| formula | symmetry | system | functional | theoretical smallest direct gap [eV] |
|---|---|---|---|---|
| HgBa2AsSb | P2_1/m, #11 | (100) surface plane, 15.3 Å film | r2SCAN | 0.539 |
| Sr2AsI | - | slab cut parallel to the (11-20) plane, about 9 Å thick (on the ordered crystal's own axes) | GW (G0W0@r2SCAN) | 2.440 |